First-principles data

Calculations on a CaAg₂GeS₄(100) slab (I222) (16.9 Å thick film) with BEEF-vdW yield a computed band gap of 0.66 eV.
With PBEsol, we obtain for the (010) surface of Rb2Cu2ZrS4 (C2/m) (5.7 Å film) a computed band gap of 0.54 eV.